Computed values

Q: What does r²SCAN give for La₆TaN₈ [Fm3̄m, #225]?
A: The G is 58 GPa and the Young modulus is 151 GPa.

Q: What does r2SCAN+rVV10 give for CaNi₈Zn₁₁Ge₄ [Imm2, #44]?
A: The G is 47 GPa and the Young modulus is 127 GPa.

Task: estimate the r²SCAN result for W₂Be [I4/mcm, #140].
Answer: G 171 GPa and Young modulus 427 GPa

Q: What does r²SCAN give for BaSrZrTiN₄ [P4mm, #99]?
A: The G is 45 GPa and the Young modulus is 119 GPa.

Q: What does r²SCAN give for YBiAlRhO₆ [P1̄, #2]?
A: The G is 83 GPa and the Young modulus is 220 GPa.

Task: estimate the r²SCAN result for La4Zn2O [I4/mmm].
Answer: G 22 GPa and Young modulus 60 GPa

Q: What does r2SCAN+rVV10 give for Rb₂Co₃Ga₁₃ [Amm2, #38]?
A: The G is 34 GPa and the Young modulus is 86 GPa.

Q: What does r2SCAN+U give for ZnMo₂O₄ [C2/m, #12]?
A: The G is 33 GPa and the Young modulus is 88 GPa.

Task: estimate the r²SCAN result for ZrTe₂O₈ [C2/c, #15].
Answer: G 51 GPa and Young modulus 128 GPa

Task: estimate the r²SCAN result for K₂Cu₂PtS₄ [C2/m, #12].
Answer: G 27 GPa and Young modulus 70 GPa

Q: What does r2SCAN+D4 give for germanium selenide (GeSe) [Pmn2₁, #31]?
A: The G is 16 GPa and the Young modulus is 37 GPa.

Task: estimate the r2SCAN+U result for PbCdV2O8 [C2/m].
Answer: G 34 GPa and Young modulus 87 GPa